According to optB86b-vdW, single-layer MoSe₂ stacked on polar single-layer CuBiP₂Se₆ (2×2 on 1×1 supercell, polar layer strained to match, on reversing its polarization from pointing away from MoSe₂ to pointing toward it) (remark: not checked against measurements; sensitive to the choice of valence shells) has a total-energy change per area, ΔE_tot/A of -1.05 meV/Å².
According to optB86b-vdW, a heterostructure of GaSe-type monolayer GaTe on polar monolayer α-In₂Se₃ (1×1 on 1×1 cells, the polar layer strained to fit, as the polar layer's dipole switches from away from GaSe-type GaTe to toward it) (remark: not checked against measurements; sensitive to the choice of valence shells) has a total-energy change per area, ΔE_tot/A of 2.08 meV/Å².